{"compound": "Al₅N₄P", "space_group": "I4̄m2", "method": "DFT (PBEsol)", "density of states within about 0.2 eV of the Fermi energy [states/eV per atom]": 0.089}
{"compound": "Ga₂SeTe₂", "space_group": "R3̄m", "method": "optPBE-vdW", "density of states within about 0.2 eV of the Fermi energy [states/eV per atom]": 0.442, "Voigt–Reuss–Hill shear modulus [GPa]": 9.13, "isotropic Young's modulus in the Voigt–Reuss–Hill (VRH) scheme [GPa]": 25.12, "elastic constant C11 [GPa]": 63.86, "elastic constant C12 [GPa]": 34.11, "elastic constant C13 [GPa]": 25.42}
{"compound": "hafnium niobium titanium carbide (HfNbTi₂C₄)", "space_group": "Cmmm", "method": "DFT (PBEsol)", "density of states within about 0.2 eV of the Fermi energy [states/eV per atom]": 0.255, "Voigt–Reuss–Hill shear modulus [GPa]": 200.7, "isotropic Young's modulus in the Voigt–Reuss–Hill (VRH) scheme [GPa]": 484.1, "VRH Poisson's ratio": 0.206, "longitudinal acoustic velocity (polycrystalline average) [km/s]": 8.246, "v_t (polycrystal) [km/s]": 5.017}
{"compound": "nickel silicide (NiSi₂)", "space_group": "Fm3̄m", "system": "+1% equibiaxial strain in (001)", "method": "HSE06 hybrid DFT", "density of states within about 0.2 eV of the Fermi energy [states/eV per atom]": 0.237, "mean Fermi velocity ⟨v_F⟩ [10⁵ m/s]": 7.605, "strain energy E_s [meV per atom]": 0.648, "mean biaxial stress (tension positive) [GPa]": 1.310}
{"compound": "Pd₅Ga intermetallic", "space_group": "P6̄2m", "method": "WC", "remark": "doubtful", "density of states within about 0.2 eV of the Fermi energy [states/eV per atom]": 0.860}
{"compound": "AuInBi", "space_group": "P63mc", "method": "AM05", "density of states within about 0.2 eV of the Fermi energy [states/eV per atom]": 0.479}
{"compound": "PdB", "space_group": "Cmcm", "method": "TM", "density of states within about 0.2 eV of the Fermi energy [states/eV per atom]": 0.330, "mean Fermi velocity ⟨v_F⟩ [10⁵ m/s]": 5.444}
{"compound": "CoPdAg₂In intermetallic", "space_group": "P3m1", "method": "HSE06 hybrid DFT", "density of states within about 0.2 eV of the Fermi energy [states/eV per atom]": 0.388, "spin polarization around the Fermi energy [%]": -15.69, "highest spin magnetic moment among all atomic sites [μ_B]": 2.111}
{"compound": "zirconium arsenide (Zr₂As)", "space_group": "I4/mmm", "system": "+1% [001] uniaxial strain", "method": "r2SCAN meta-GGA", "density of states within about 0.2 eV of the Fermi energy [states/eV per atom]": 0.562, "strain energy E_s [meV per atom]": 1.236, "uniaxial stress (+ tensile, − compressive) [GPa]": 1.946}
{"compound": "Zr₂PtAl₃ intermetallic", "space_group": "P3m1", "method": "vdW-DF-cx", "density of states within about 0.2 eV of the Fermi energy [states/eV per atom]": 0.685}
{"compound": "AlB₄N₄P", "space_group": "R3m", "system": "+1.2% shear deformation between [112̄0] and [11̄00]", "method": "rev-vdW-DF2", "density of states within about 0.2 eV of the Fermi energy [states/eV per atom]": 0.024}
{"compound": "Ca2HfZrSbP3", "space_group": "Pm", "system": "-0.5% biaxial strain in the (001) plane", "method": "TASK", "density of states within about 0.2 eV of the Fermi energy [states/eV per atom]": 0.097}
{"compound": "TiPtHg intermetallic", "space_group": "P4/nmm", "system": "in the TiPtAu lattice", "method": "SG4", "density of states within about 0.2 eV of the Fermi energy [states/eV per atom]": 0.936}
{"compound": "magnesium hafnium carbide (MgHf₂C)", "space_group": "P6₃/mmc", "method": "r2SCAN meta-GGA", "density of states within about 0.2 eV of the Fermi energy [states/eV per atom]": 0.560}
{"compound": "silver copper chloride (AgCuCl₆)", "space_group": "P312", "method": "DFT (PBEsol)", "density of states within about 0.2 eV of the Fermi energy [states/eV per atom]": 0.935, "Voigt–Reuss–Hill shear modulus [GPa]": 11.72, "isotropic Young's modulus in the Voigt–Reuss–Hill (VRH) scheme [GPa]": 32.10, "elastic constant C11 [GPa]": 51.43, "elastic constant C12 [GPa]": 31.86, "elastic constant C13 [GPa]": 34.78}
{"compound": "cobalt boride (CoB)", "space_group": "Pnma", "method": "rVV10", "density of states within about 0.2 eV of the Fermi energy [states/eV per atom]": 0.260}
{"compound": "Ag3CuAl4", "space_group": "P4/mmm", "system": "on the lattice of Ru3CuAl4", "method": "r2SCAN+SOC", "density of states within about 0.2 eV of the Fermi energy [states/eV per atom]": 0.271}
{"compound": "InGa₂AsBi₂", "space_group": "I4̄m2", "system": "in the InGa₂AsSb₂ lattice", "method": "WC", "density of states within about 0.2 eV of the Fermi energy [states/eV per atom]": 0.093}
{"compound": "zirconium carbide (Zr₃C₂)", "space_group": "R3m", "method": "optB88-vdW", "density of states within about 0.2 eV of the Fermi energy [states/eV per atom]": 0.547}
{"compound": "AlBNP", "space_group": "Pmm2", "system": "(010) plane strained biaxially by -3%, remaining dimensions unchanged", "method": "DFT-LDA", "density of states within about 0.2 eV of the Fermi energy [states/eV per atom]": 0.156, "mean Fermi velocity ⟨v_F⟩ [10⁵ m/s]": 8.870, "strain energy E_s [meV per atom]": 24.13, "mean biaxial stress (tension positive) [GPa]": -12.16}
{"compound": "niobium carbide (Nb₂C)", "space_group": "P3̄m1", "method": "rSCAN", "density of states within about 0.2 eV of the Fermi energy [states/eV per atom]": 0.347, "mean Fermi velocity ⟨v_F⟩ [10⁵ m/s]": 3.280}
{"compound": "A15 Nb3Si", "space_group": "Pm-3n", "system": "+2% biaxial strain in the (001) plane", "method": "mBEEF", "density of states within about 0.2 eV of the Fermi energy [states/eV per atom]": 1.243, "strain energy E_s [meV per atom]": 12.72, "mean biaxial stress (tension positive) [GPa]": 6.440}
{"compound": "A15 V3Ge", "space_group": "Pm-3n", "method": "HSE12s", "density of states within about 0.2 eV of the Fermi energy [states/eV per atom]": 0.948}
{"compound": "LaPdMnGe2", "space_group": "I-4m2", "system": "+2% biaxial strain in the (110) plane, other dimensions held", "method": "GAM", "density of states within about 0.2 eV of the Fermi energy [states/eV per atom]": 0.474, "spin polarization around the Fermi energy [%]": -16.98, "highest spin magnetic moment among all atomic sites [μ_B]": 3.990, "strain energy E_s [meV per atom]": 6.841, "mean biaxial stress (tension positive) [GPa]": 3.310}